Computed values

| Crystal | Symmetry | System | Method | Remark | Result |
|---|---|---|---|---|---|
| hydrogen-terminated 4H-SiC (000-1) with bilayer-height steps | - | reaction Al(CH3)3(g) + H* → Al(CH3)2* + CH4(g) (exchange with a surface group; the two bonds swap partners) at a surface Si atom at a step's edge, lateral cell area of 2.62 nm² | transition-state theory on RPBE//r²SCAN+rVV10 | not checked against measurements | log10 of the rate of crossing the barrier in s⁻¹ (from the gas at 1 Torr, per free site, 1100 °C) -7.3; log10 of the rate of crossing the barrier in s⁻¹ (from the gas at 1 Torr, per free site, 1350 °C) -6.0; log10 of the rate of crossing the barrier in s⁻¹ (from the gas at 1 Torr, per free site, 1600 °C) -5.1 |
| amorphous In-Ga oxide (In:Ga = 2:1) | - | O atom (bonded to 1 In and 2 Ga; 2.44 Å from the defect) at an O vacancy holding one H (charge +1; as H on metal; the missing O was bonded to 3 In and 1 Ga; nearest metals In at 2.1 Å, Ga at 2.1 Å, In at 2.4 Å, In at 2.6 Å and In at 3.3 Å) | r2SCAN meta-GGA | not checked against measurements; a learned potential made the glass; without the cell's charged background, about 0.2 eV higher per unit of positive charge; with the core hole its sign may differ | initial-state O 1s binding-energy shift (relative to its element's mean in the defect-free film) -0.13 eV; initial-state O 1s binding-energy shift (relative to the same atom without the defect) -0.28 eV |
| single hydrogen atom at an oxygen vacancy site in amorphous In-Ga-Zn oxide, cation ratio In:Ga:Zn = 3:1:1 | - | - | r2SCAN meta-GGA | a learned potential made the glass; not checked against measurements | standard deviation over sites of the reaction energy per H of filling the vacancy from H2 gas (charge 0 when empty and +1 when filled, Fermi level at the conduction band minimum) 0.39 eV; standard deviation over sites of the reaction energy per H of filling the vacancy from H2 gas (charge +2 when empty and +1 when filled, Fermi level at the conduction band minimum) 0.41 eV |
| bond scission of adsorbed BH<sub>3</sub> that gives BH<sub>2</sub>* and H* on molybdenum (111) | - | - | RPBE//rev-vdW-DF2 | - | activation barrier from the adsorbed reactant 0.27 eV; energy of the transition state relative to the gas-phase reactant -2.02 eV |
| Si substituting for one Ru atom 3.9 Å beneath the stepped Ru(10-15) surface | - | - | rev-vdW-DF2 | - | height of Si above the clean surface's top atoms -3.88 Å; displacement of Si from the lattice site 0.01 Å; distance from Si to the nearest Ru 2.64 Å; Bader charge of Si 0.39 e; largest displacement of a host atom 0.04 Å |
| otherwise H-covered Si(001)-2×1 | - | reaction H2O(g) → OH* + H* (dissociative adsorption; OH goes to the Si atom and H to the Ge atom) at the two atoms of one dimer (bare Si and bare Ge), 2.36 nm² cell | transition-state theory on r²SCAN+rVV10 | this method missed its lab check on barriers | log10 of the rate of crossing the barrier in s⁻¹ (from the gas at 1 Torr, per free site, 800 °C) 4.7; log10 of the rate of crossing the barrier in s⁻¹ (from the gas at 1 Torr, per free site, 1000 °C) 4.4; log10 of the rate constant of crossing the barrier in s⁻¹ (from the adsorbed state, 400 °C) 10.9; log10 of the rate constant of crossing the barrier in s⁻¹ (from the adsorbed state, 600 °C) 11.2; log10 of the rate constant of crossing the barrier in s⁻¹ (from the adsorbed state, 800 °C) 11.5; log10 of the rate constant of crossing the barrier in s⁻¹ (from the adsorbed state, 1000 °C) 11.6 |
| unsupported (201) nanosheet comprising 8 cationic layers of antipolar Pbca-Hf<sub>0.5</sub>Zr<sub>0.5</sub>O<sub>2</sub> | - | 10.0 x 5.2 x 5.1 Å reference cell for hkl, interleaved Hf and Zr planes, uncovered surfaces | r²SCAN+rVV10 | not checked against measurements | surface stress along the cell's 5.24 Å edge (positive if tensile) -1.01 N/m; surface stress perpendicular to the cell's 5.24 Å edge (positive if tensile) 7.42 N/m; magnitude of the shear surface stress along the cell's 5.24 Å edge 0.00 N/m |
| amorphous Ga2O3 | - | O atom (bonded to 3 Ga at 1.83 to 2.19 Å) (the lower in coupling of 2 such), defect-free, quenched sample 3 | LAK on r²SCAN geometries | such values missed their lab check; a learned potential made the glass | quadrupole coupling C_Q of ¹⁷O 4.11 MHz |
| elementary step SiH<sub>2</sub>Cl<sub>2</sub>* → SiHCl<sub>2</sub>* + H* on the Si-terminated (210) surface of TiSi (cell with b < c < a) | - | - | r²SCAN+rVV10//rev-vdW-DF2 | the same calculation in rev-vdW-DF2 missed its lab check; it probably has a faster way to split | activation barrier from the adsorbed reactant 0.03 eV; energy of the transition state relative to the gas-phase reactant -1.45 eV |
| PO adsorbed on Si-terminated C54-TiSi2(111) | - | - | RPBE//rev-vdW-DF2 | the same calculation in rev-vdW-DF2 missed its lab check | formation energy (against H2O(g), PH3(g) and H2(g)) -0.27 eV |
| alpha-aluminium oxide | - | Fe<sub>Al</sub> center, most stable geometry for each charge state | HSE06 hybrid DFT | not checked against measurements | transition level above valence band (0/-1) 4.23 eV; pressure coefficient of the transition level's height above the valence band (0/-1) 16 meV/GPa; pressure coefficient of the transition level's depth below the conduction band (0/-1) 35 meV/GPa |
| CaNi<sub>2</sub>Si<sub>2</sub> | I4/mmm | - | PBEsol + Boltzmann transport | the same calculation in r2SCAN missed its lab check | phonon-limited resistivity at 373 K (along a) 16.8 μΩ cm; phonon-limited resistivity at 373 K (along c) 15.0 μΩ cm; phonon-limited resistivity at 373 K (averaged over directions) 16.2 μΩ cm |
| ionizing electron–MnBr(CO)<sub>5</sub> collision in the gas phase that yields the MnBr(CO)<sub>4</sub> cation, a neutral CO fragment and 2 free electrons | - | - | ωB97M-V//ωB97X-D3(BJ) | not checked against measurements; far from the other functionals | thermochemical threshold energy at 0 K 8.45 eV |
| H<sub>3</sub>PO<sub>4</sub>-induced Si–O bond scission of the Si(OH)<sub>3</sub>-OB(OH)<sub>3</sub>⁻ anion, a cluster model for borosilicate glass, in water | - | extra explicit waters: 3, etchant: 1 M, mechanism: associative | r²SCAN-D4/SMD//B3LYP-D4 | this method missed its lab check; the change with temperature is unreliable | log10 of the Eyring rate per bond in s⁻¹ (80 °C, 1 mol/L of etchant) 4.2; log10 of the Eyring rate per bond in s⁻¹ (160 °C, 1 mol/L of etchant) 5.1 |
| Mg + I dissociation channel of the isolated MgI molecule | - | - | CCSD(T)//ωB97X-D3(BJ) | not checked against measurements | bond dissociation energy at 0 K 1.85 eV |
| decomposition of chemisorbed or physisorbed AlClI to surface-bound AlCl and I on Al/Ir-terminated IrAl(110) | - | - | harmonic transition-state theory on r²SCAN+rVV10//rev-vdW-DF2 | the same calculation in rev-vdW-DF2 missed its lab check on barriers; DFT didn't follow the whole path | log10 of the forward rate constant in s⁻¹ (200 °C) 11.1; log10 of the forward rate constant in s⁻¹ (300 °C) 11.3; log10 of the forward rate constant in s⁻¹ (400 °C) 11.4; log10 of the backward rate constant in s⁻¹ (300 °C, per site at unit coverages) 6.1 |
| gas-phase EI fragmentation BCl<sub>2</sub>I + e⁻ → [BClI]⁺ + Cl + 2e⁻ | - | - | r²SCAN-D4//ωB97X-D3(BJ) | not checked against measurements | thermochemical threshold energy at 0 K 12.02 eV |
| aqueous cleavage of the Si-As bond of Si(OH)3-AsH2 (a cluster model of arsenic-doped silicon) by HF2⁻ | - | extra explicit waters: 3, etchant: 1 M, mechanism: associative | r²SCAN-D4/SMD//B3LYP-D4 | this method missed its lab check | Gibbs energy barrier at 25 °C (largest rise from the reactants or any minimum reached first) 60.0 kJ/mol; log10 of the Eyring rate per bond in s⁻¹ (25 °C, 1 mol/L of etchant) 2.3 |
| isolated I⁰–Re⁰ atom pair | - | unrestricted formalism, lowest electronic state obtained | scalar-relativistic r²SCAN | spin-contaminated, so the true ground state's may differ | net number of unpaired spins (0.45 Å apart) 0.00; net number of unpaired spins (0.6 Å apart) 0.00 |
| monoclinic hafnium dioxide | - | Mo<sub>Hf</sub> center, charge -1, spin 3/2, about C1 symmetry, nucleus: Hf with 7 O at 2.05 to 2.24 Å, 3.16 Å from the atom with the most spin | DD-PBE0 on HSE06 geometries | hardly checked against measurements for such a metal; the isotropic part lacks core polarization | isotropic ¹⁷⁷Hf hyperfine coupling a 7.75 MHz; axial ¹⁷⁷Hf hyperfine coupling b (A∥ = a + 2b) -0.17 MHz |
| gas-phase dissociative electron attachment e⁻ + MeN=CH2 → CH2NCH2⁻ + H | - | parent molecule: N-methylmethanimine | B2GP-PLYP-D3(BJ)//ωB97X-D3(BJ) | not checked against measurements | thermochemical threshold energy at 0 K 3.09 eV |
| reaction Ni(tmeda)Cl* → Ni(tmeda)* + Cl* on Si-terminated NiSi2(111) | - | tmeda: tetramethylethylenediamine | optB88-vdW//rev-vdW-DF2 | the same calculation in rev-vdW-DF2 missed its lab check; the barrier may be far too high, as the path may not begin at the reactant's lowest pose | activation barrier from the adsorbed reactant 0.48 eV |
| ferroelectric lithium metatantalate | - | Mo<sub>Li</sub> center | G₀W₀@r²SCAN + r²SCAN relaxation energies | less sure for a partly filled d or f shell; an unsure finite-size correction; the host's gap is unsure; not converged with the cell's size; not checked against measurements | transition level above valence band (+5/+4) 2.49 eV |
| As on Ga's site near the interface of Al2O3 on As-terminated In0.5Ga0.5As(001) | - | 2.2 Å into the In0.5Ga0.5As from interface 2, the lower As-terminated (001) face of In0.5Ga0.5As against Al2O3, at a site bonded to 4 As, Fermi level at the VBM of In0.5Ga0.5As, against grey As and α-Ga | r2SCAN meta-GGA | one site in one model; not checked against measurements | formation energy (charge +1) 1.29 eV; formation energy (charge 0) 1.39 eV |